DFT results

1. amorphous HfO2 with 6.7 F per nm², reaction MoO2Cl2 → MoO2Cl* + Cl* at a full inhibitor layer of (dimethylamino)trimethylsilane (bound by SiMe3(NMe2) + F* → C2H6N* + SiC3H9F; 2.5 per nm²), less one molecule per cell,, 1.19 nm² cell: HSE06-D3(BJ)//r²SCAN+rVV10 (remark: not checked against measurements; one patch of a glass that a learned potential made; the slab has a lower form) transition-state energy referenced to the reactants at infinite separation -0.59 eV, activation barrier from the adsorbed state 0.90 eV, change in transition-state energy due to the inhibitor (inhibited − uninhibited, most favorable site on each) 0.47 eV, reaction energy before product desorption, relative to the separated reactants -1.19 eV
2. bare Ru(0001) surface, reaction Ru(acac)2(CO)2 → Ru(acac)2(CO)* + CO* (Ru(acac)2(CO)2 = bis(acetylacetonato)dicarbonylruthenium) at a full inhibitor layer of acetic acid (bound by AcOH → C2H3O2* + ½ H2; 7.6 per nm²), 1.57 nm² cell: r²SCAN+rVV10 (remark: not checked against measurements; from a constrained structure, not a true saddle; its electronic state is in doubt; the inhibitors move aside, over an unknown barrier) transition-state energy referenced to the reactants at infinite separation 5.62 eV, activation barrier from the adsorbed state 6.17 eV, change in transition-state energy due to the inhibitor (inhibited − uninhibited, most favorable site on each) 9.44 eV
3. dehydrated amorphous SiO₂ with 1.4 free OH groups per nm² and strained, exposed Si atoms, reaction O-H* + Ru(tmm)(CO)3 → O-Ru(CO)3(tmm·H)* (Ru(tmm)(CO)3 = tricarbonyl(trimethylenemethane)ruthenium) at a full inhibitor layer of (dimethylamino)trimethylsilane (bound by SiMe3(NMe2) → SiC3H9* + C2H6N*; 0.7 per nm²), 1.45 nm² cell: r²SCAN+rVV10 (remark: not checked against measurements; one patch of a glass that a learned potential made; the slab has a lower form) transition-state energy referenced to the reactants at infinite separation 0.45 eV, activation barrier from the adsorbed state 1.20 eV, change in transition-state energy due to the inhibitor (inhibited − uninhibited, most favorable site on each) 0.23 eV, reaction energy before product desorption, relative to the separated reactants -0.77 eV
4. bare W(110) surface, reaction Ru(tmm)(CO)3 → Ru(tmm)(CO)2* + CO* (Ru(tmm)(CO)3 = tricarbonyl(trimethylenemethane)ruthenium) at a full inhibitor layer of butanal (bound by butanal → C4H7O* + ½ H2; 4.0 per nm²), less one molecule per cell,, 1.48 nm² cell: r²SCAN+rVV10 (remark: not checked against measurements; the inhibitors move aside, over an unknown barrier; the top may be a constrained point on the way into the layer; the top may be too high) transition-state energy referenced to the reactants at infinite separation 0.03 eV
5. bare TiN(100) surface, reaction MoO2Cl2 → MoO2Cl* + Cl* at a full inhibitor layer of benzaldehyde (bound by benzaldehyde → benzaldehyde*; 2.2 per nm²), 1.78 nm² cell: rev-vdW-DF2//r²SCAN+rVV10 (remark: not checked against measurements; from a constrained structure, not a true saddle; the inhibitors move aside, over an unknown barrier) transition-state energy referenced to the reactants at infinite separation -2.48 eV, change in transition-state energy due to the inhibitor (inhibited − uninhibited, most favorable site on each) 0.77 eV
6. bare Cu(111) surface, reaction Ru(dmpd)2 → C14H21Ru* + H* (by C-H scission; Ru(dmpd)2 = bis(2,4-dimethylpentadienyl)ruthenium) at a full inhibitor layer of aniline (bound by aniline → C6H6N* + ½ H2; 5.4 per nm²), less one molecule per cell,, 1.48 nm² cell: r²SCAN+rVV10 (remark: not checked against measurements) transition-state energy referenced to the reactants at infinite separation 2.80 eV, activation barrier from the adsorbed state 3.38 eV, change in transition-state energy due to the inhibitor (inhibited − uninhibited, most favorable site on each) 2.79 eV